Simulation summary

formula	symmetry	case	functional	remark	result
slab model of the orthorhombic Pca21 HfO2 (111) surface (free-standing, 5 cation layers)	-	polar c axis, O-rich positive face and O-poor negative face, 1 O²⁻ each way per 45 Å² cell	r2SCAN on r2SCAN+rVV10 geometries	not checked against measurements; includes the effect of the field from its faces' net charge	energy change from the bare film (per pair of charges put on the faces, negative if favorable) 0.158 eV
zirconium disilicide (ZrSi2)	#63	Co(i) diffusion, cell edges c, a, b in order of increasing length	r2SCAN	-	Bader charge of Co (at the transition state) -0.61 e; magnetic moment of Co (at the transition state) 0.95 μB; relaxation volume (at the transition state) 11.7 Å³; shortest Co-Si distance (at the transition state) 2.18 Å; shortest Co-Zr distance (at the transition state) 2.72 Å
tantalum nitride (TaN)	#187	free-standing (10-10) slab, 3.05 nm thick,, 24-atomic-layer slab, asymmetrically terminated, topmost layer Ta	RPBE on rescaled r2SCAN geometries	-	density of states at the Fermi level 0.174 states/(eV atom)
added Ru atom in a-WO3	-	q = 0, average of the lowest-energy sites of the cells	r2SCAN+rVV10 on r2SCAN geometries	not checked against measurements; a learned potential made the glass; charge or spin leaves the guest in some cells; the glass settled further in some cells	solution energy (against bulk Ru) 1.76 eV; solution energy (against a free Ru atom) -4.91 eV
V2AlC	P63/mmc	Be migration by the vacancy mechanism, on Al's site, paired with a vacancy of Al	RPBE on r2SCAN geometries	not checked against measurements; activation energies built on it missed their lab check	migration barrier (within the (001) plane) 0.78 eV; top of the highest hop in which the guest moves (above the lowest guest-vacancy pair) 0.72 eV
gas-phase dissociation MoCl2(NCMe)2⁺ → MoCl(NCMe)2⁺ (rearranged) + Cl	-	NCMe: acetonitrile	ωB97M-V//ωB97X-D3(BJ)	not checked against measurements	dissociation energy at 0 K 3.45 eV
Cl_O in amorphous Ga-Zn oxide (Ga:Zn = 2:1)	-	at an O site with original bond lengths of 1.84 and 1.88 Å (Ga–O) and 1.96 Å (Zn–O)	HSE06 (relaxed in HSE06)	a learned potential made the glass; not checked against measurements; one site in one model	Fermi level, counted upwards from the conduction band minimum, at which the ion takes two electrons and parts into a neutral O vacancy and a distant ion (charge +1) 0.04 eV
hydroxylated α-Al2O3(1-102) surface with 4.1 terminal and 4.1 bridging OH groups per nm²	-	S atom (in SH; bonded to H, and to Al of the surface; accepting an H bond from O) of reacted H2S (split into SH (on Al) and H (on O)), θ = 0.82 nm⁻²	HSE06 ΔSCF on r2SCAN+rVV10 geometries	its lab check passed, but had no case like this; other products may be lower	core-level S 2p3/2 binding energy (from the vacuum level of the adsorbate-free surface, calibrated to one measured line) 166.68 eV
amorphous In-Ga-Zn-O (In:Ga:Zn = 3:1:1)	-	In atom (bonded to 6 O; 3.30 Å from the defect) at an O vacancy with one H 2.9 Å away (charge -1; as H on metal; the missing O was bonded to 2 In, 1 Ga and 1 Zn; the metals nearest to the vacant site are Ga at 1.4 Å, In at 2.0 Å, In at 2.2 Å, Zn at 2.4 Å and Ga at 3.2 Å)	HSE06 on r2SCAN geometries	such values missed their lab check, which had only other elements; a learned potential made the glass; the structure isn't a minimum in HSE06; it may ionize in a larger cell; metals trap two of the electrons, and in HSE06 such forms are almost never as stable as charge +1	quadrupole coupling C_Q of ¹¹⁵In -196 MHz
layered hexagonal Zn0.67Mg0.33O with its layers held flat and S on 8.33% of the anion sites	-	fully relaxed, single Zn32Mg16O44S4 SQS	r2SCAN+rVV10	-	volume per cation site 23.47 Å³; c/a ratio 1.292
clean Cu(111)	-	band of the N-H stretch of NH bonded to C and two Cu (one mode per cell) at the reacting site after the step aniline → NHPh* + H* (aniline dissociates at a bond to H), 0.9 nm² supercell	PBEsol	not checked against measurements; the product may have lower forms	infrared intensity (per cell, field normal to the surface) 0.8 km/mol
clean Ir(111)	-	band of the rock of CH3 bonded to N (the 4th highest in wavenumber of 4 such; 5 modes per cell) at the reacting site after the step Hf(NMe2)4 → Hf(NMe2)3* + NMe2*, 1.0 nm² supercell	PBEsol	such values missed their lab check in r2SCAN+rVV10; the product may have lower forms	harmonic wavenumber (intensity-weighted mean) 1036 cm-1
[AsO3(C6H5O2)]²⁻ + 2 H⁺ + 2 e⁻ ⇌ [AsO(C6H4O2)(OH)]²⁻ + H2O couple in water	-	ligand, in any protonation state: catecholate	ωB97M-V/SMD//B3LYP-D4 with 12 explicit outer waters	the method's mean absolute error on like measurements is 0.19 V	standard reduction potential vs SHE 0.34 V
amorphous ternary oxide containing gallium and zinc in a mole ratio of 5 to 1	-	O atom (bonded to 2 Ga and 1 Zn at 1.84 to 1.97 Å), defect-free quenched configuration #5	r2SCAN with semicore states	such values missed their lab check; a learned potential made the glass	quadrupole coupling C_Q of ¹⁷O 5.56 MHz
β-Si3N4(0001) termination carrying 6.0 NH2 + 6.0 NH per nm²	-	Cl atom (in Cl3H5HfN3Ti; bonded to Ti; one of 2 alike) of the adsorbed product of the step Hf-N-H* + TiCl4 → Hf-N-TiCl3* + HCl (earlier: HfCl4 binds at N-H and loses Cl as HCl, then NH3 replaces the grafted group's Cl with NH2, releasing HCl (three times)), θ = 0.67 nm⁻²	PBEsol ΔSCF on r2SCAN+rVV10 geometries	its lab check passed, but had no case like this; the product may have lower forms	core-level Cl 2p3/2 binding energy (from the vacuum level of the adsorbate-free surface, calibrated to one measured line) 201.80 eV
one O2 molecule interacting with a free-standing graphene sheet with a ring hexavacancy whose 6 edge atoms are each bonded to one H atom	-	physisorbed configuration	rev-vdW-DF2 on r2SCAN+rVV10 geometries	-	net spin moment 1.99 μB
amorphous In-Ga-Zn-O (In:Ga:Zn = 2:1:2)	-	Zn atom (bonded to 5 O; to 4 O without the defect; 3.31 Å from the defect) at an O vacancy with one H 3.2 Å away (charge -1; as H on metal; the missing O was bonded to 1 In, 1 Ga and 2 Zn; the metals nearest to the vacant site are Ga at 1.5 Å, In at 1.9 Å, Zn at 2.2 Å, In at 3.0 Å and In at 3.6 Å)	LAK on r2SCAN geometries	such values missed their lab check; a learned potential made the glass; metals trap two of the electrons, and in HSE06 such forms are almost never as stable as charge +1; the sign means little, as η is near 1	quadrupole coupling C_Q of ⁶⁷Zn -5.9 MHz
amorphous ternary oxide containing gallium and zinc in a mole ratio of 1 to 5	-	O atom (bonded to 3 Zn; to 4 Zn without the defect; 1.69 Å from the defect) at interstitial H (charge +1; as a hydroxyl; nearest metals Zn at 2.5 Å, Zn at 2.6 Å, Zn at 2.6 Å, Zn at 2.7 Å and Zn at 2.7 Å)	HSE06 on r2SCAN geometries	such values missed their lab check; a learned potential made the glass; includes a lasting rearrangement of the glass	quadrupole coupling C_Q of ¹⁷O -2.96 MHz
clean Mo(110)	-	band of the bend of CH bonded to two C and two Mo (mixed with the bend of CH bonded to two C and Mo; C-C stretch of CH bonded to two C and two Mo; the 6th highest in wavenumber of 7 such; 2 modes per cell) at the reacting site after the step RuCp2 → Ru(C5H5)* + C5H5*, 1.1 nm² supercell	rev-vdW-DF2	such values missed their lab check in r2SCAN+rVV10; the product may have lower forms	harmonic wavenumber (intensity-weighted mean) 844 cm-1
surface reaction (CH3)2NNH2* → CH3N(CH2)NH2* + H* over Ru(0001) at a Me-amd coverage of 3.1 per nm²	-	1.59 nm² cell, Me-amd: N,N'-dimethylacetamidinate	RPBE//rev-vdW-DF2	the clean surface's cell may differ in width	energy of the transition state less that on the clean surface, both relative to the gas 2.22 eV
rhenium (Re)	#194	Os replacing Re at the I_2 fault, (0001) plane,	RPBE on r2SCAN geometries	not checked against measurements	segregation energy (on the site nearest the fault plane, negative if bound) 0.172 eV; segregation energy (on the lowest site near the fault, negative if bound) -0.006 eV
tantalum (Ta)	#229	fluorine atoms inserted at random interstitial positions, 3.0 defects per 100 lattice sites	r2SCAN on PBEsol geometries	-	density of states at the Fermi level 1.1 states/(eV atom)
the gas-phase addition Mo((CH3)3CN)2(N(CH3)2)2 + SiH4 → Mo((CH3)3CNH)((CH3)3CN)(N(CH3)2)2(SiH3)	-	-	PBE0-D3(BJ)//ωB97X-D3(BJ)	not checked against measurements	reaction enthalpy at 298 K 20.1 kJ/mol
RuO4/Si0.5Ge0.5(100)-p(2×2), bare surface, buckled dimers	-	molecularly adsorbed at 0.82 per nm²	r2SCAN+rVV10	this method missed its lab check; not fully relaxed; partly dissociated, with a bond stretched by over 18%; the gap nearly closes, so it's sensitive to the cell and method; one random arrangement of the alloy; at best metastable, as a reacted form is lower in r2SCAN+rVV10	adsorption energy (negative if bound) -6.12 eV